First-principles data

Sc$_4$IrCuZn$_2$ [#166], calcium at the scandium position (next to 1 Cu, 3 Ir and 4 Zn), 1-in-16 replacement / r2SCAN (remark: doubtful: the average over energy may be far from the value at the Fermi level itself, and can even change the other way) / density of electronic states g(E) within roughly 0.4 eV on either side of the Fermi level 0.578 states/eV per atom